Computed values

We ran optB88-vdW on neutral antisite Se on the Te sublattice in In₅Te₂SeS₂ (C2/m) (30-atom host supercell) and found that its N(E) within ~0.4 eV of E_F is 0.389 states/eV per atom.
When Pd₂Ni intermetallic (P1̄) is calculated with EV93, the N(E) within ~0.4 eV of E_F is 1.409 states/eV per atom, the spin polarization around the Fermi energy is -55.90 % and the max. atomic spin moment m_s is 0.908 Bohr magnetons.
When a neutral Ir vacancy in YIrInGa₄ intermetallic (P4/mmm) (28-atom host supercell) is calculated with DFT-PBEsol, the N(E) within ~0.4 eV of E_F is 0.335 states/eV per atom.
We ran DFT-PBEsol on Te substituting for As in Al₆N₃P₂As (Pm) (1 of 4 replaced) and found that its N(E) within ~0.4 eV of E_F is 0.078 states/eV per atom.
When Mn substituting for Co in palladium cobalt germanide PdCoGe (P6̄2m) (1 of 9 replaced) is calculated with DFT-PBEsol (remark: not the ground state), the N(E) within ~0.4 eV of E_F is 0.934 states/eV per atom, the spin polarization around the Fermi energy is -47.52 %, the net spin magnetic moment per cell is 10.37 Bohr magnetons and the max. atomic spin moment m_s is 3.751 Bohr magnetons.
We ran DFT-r2SCAN on Sn substituting for Al (site 1 of 5) in WMoAl₁₀ intermetallic (P312) (1 of 30 replaced) and found that its N(E) within ~0.4 eV of E_F is 0.195 states/eV per atom.
We ran DFT-HSE06 on Na substituting for Sc in scandium telluride ScTe (P6₃/mmc) (1 of 16 replaced) and found that its N(E) within ~0.4 eV of E_F is 0.431 states/eV per atom.
We ran OFR2 on Pb substituting for Li (4-fold site) in lithium iridium oxide Li₈IrO₆ (R3̄) (dopant: Pb, 12.5%) and found that its N(E) within ~0.4 eV of E_F is 0.004 states/eV per atom, its net spin magnetic moment per cell is 0.000 Bohr magnetons and its max. atomic spin moment m_s is 0.000 Bohr magnetons.
We ran DFT-r2SCAN on Y substituting for Ca in CaMgAl4 (F-43m) (1 in 8) (remark: doubtful) and found that its N(E) within ~0.4 eV of E_F is 0.496 states/eV per atom.
When TaTi₅Fe₂ intermetallic (P4̄m2) is calculated with DFT-HSE06, the N(E) within ~0.4 eV of E_F is 0.873 states/eV per atom.
We ran DFT-PBEsol on Co substituting for Sn in Cu₃Sn intermetallic (P6₃/mmc) (1 of 6 replaced) and found that its N(E) within ~0.4 eV of E_F is 0.414 states/eV per atom, its spin polarization around the Fermi energy is -25.92 %, its net spin magnetic moment per cell is 1.648 Bohr magnetons and its max. atomic spin moment m_s is 1.464 Bohr magnetons.
We ran DFT-PBEsol on a neutral Pd vacancy in Mg₃Pd₄Al intermetallic (I4/mmm) (32-atom host supercell) and found that its N(E) within ~0.4 eV of E_F is 0.387 states/eV per atom.